Formula & Symmetry & System & Method & Remark & Result \\
\hline
monoclinic O2Zr & - & nearest-neighbor Nb_Zr–Sr_Zr pair, charge 0, spin 1/2, about C1 symmetry, nucleus: Zr with 7 O at 2.03 to 2.25 Å, 3.12 Å from the atom with the most spin & DD-PBE0 on HSE06 geometries & this charge is never the stable one & quadrupole interaction constant eQV_zz/h for zirconium-91 -24.4 MHz; Voronoi spin population of the atom -0.004 electrons \\
HfO4Zr & Pc, #7 & nearest-neighbor F_O–W_Hf pair, polar orthorhombic phase, Hf and Zr in alternate (001) planes, charge -1, spin 1, on the O site with 2 Hf and 1 Zr at a mean 2.11 Å, about C1 symmetry, nucleus: Zr with 7 O at 2.07 to 2.34 Å and 1 W at 2.81 Å, 2.81 Å from the atom with the most spin & DFT-HSE06 & not checked against measurements & quadrupole interaction constant eQV_zz/h for zirconium-91 36.6 MHz; ηQ 0.12 \\